{"formula": "O vacancy in the interfacial region of orthorhombic Hf₀.₅Zr₀.₅O₂(100) on amorphous SiO₂", "case": "in o-Hf₀.₅Zr₀.₅O₂, 0.7 Å away from interface 1", "xc": "r2SCAN", "remark": "one site in one model; a metastable level in HSE06; the defect moves or rebonds away from this site; the same calculation in HSE06 missed its lab check", "ε(+2/+1) above the valence band of orthorhombic-phase Hf₀.₅Zr₀.₅O₂ [eV]": 4.13}
{"formula": "rhodium silicide", "sg": "Pnma", "case": "single additional Ge atom, kick-out configuration on an Si site", "xc": "r2SCAN", "Bader charge on Ge [e]": 0.27, "local magnetic moment on Ge [μ_B]": 0, "relaxation volume ΔV_rel [Å³]": 17.9, "closest Ge-Si contact [Å]": 2.39, "closest Ge-Rh contact [Å]": 2.40}
{"formula": "aqueous cleavage of the Si-Si bond of Si(OH)3-SiH2CH3 (a cluster model of carbon-doped silicon) by F⁻", "case": "associative attack at 1 molar etchant, with 3 more water molecules included explicitly", "xc": "r²SCAN-D4/SMD//B3LYP-D4", "remark": "this method missed its lab check; in ωB97M-V/SMD it lies below a neighboring minimum, so is no barrier from that side", "ΔG(separated reactants → H-transfer TS3) at 25 °C [kJ/mol]": 31.2}
{"formula": "clean monoclinic HfO₂(1̄11) surface", "case": "surface Hf atom (bonded to 6 O, and to Se of the adsorbate; 1.3 Å below the adsorbate-free surface's top heavy atom; one of 2 alike) beside reacted H2Se (split into HSe (on Hf) and H (on O)), 0.76 nm⁻² coverage", "xc": "HSE06 ΔSCF on r²SCAN+rVV10 geometries", "remark": "its lab check passed, but had no case like this; other products may be lower; less sure for a transition metal in a compound", "binding energy offset of the hafnium 4f7/2 photoemission peak from the substrate's own peak [eV]": 0.01}
{"formula": "purple gold", "sg": "Fm3̄m", "case": "Heᵢ migration, via a kick-out step in which He replaces a lattice Al atom", "xc": "PBEsol on rescaled r²SCAN geometries", "remark": "not checked against measurements", "classical energy barrier to three-dimensional migration (no ZPE) [eV]": 2.36, "3D diffusion barrier with r2SCAN zero-point correction [eV]": 2.33}
{"formula": "aqueous [Bi(C₆H₄O₂)₂(H₂O)]⁻ ion", "case": "square pyramidal, singlet, ligand bound by 4 phenolic O; ligand, in any protonation state: catecholate", "xc": "ωB97M-V/SMD//B3LYP-D4 with 12 explicit outer waters", "summed IAO partial charge of the outer waters [e]": -0.42}
{"formula": "O vacancy close to the SiO₂/Al₀.₂₅Ga₀.₇₅N interface for the two polar orientations of Al₀.₂₅Ga₀.₇₅N", "case": "1.8 Å into the amorphous SiO2 from interface 2, the N face, (000-1), of Al0.25Ga0.75N against SiO2, at a site bonded to 1 Ga + 1 Si, Fermi level at the VBM of Al0.25Ga0.75N, against O2 molecules", "xc": "HSE06", "remark": "one site in one model; not checked against measurements", "defect formation energy in charge state 0 [eV]": 3.87}
{"formula": "gaseous Hf(NMe2)3(OAc)", "case": "name: (acetato)tris(dimethylamido)hafnium", "xc": "ωB97M-V without VV10//ωB97X-D3(BJ)", "magnitude of the dipole moment [D]": 0.95}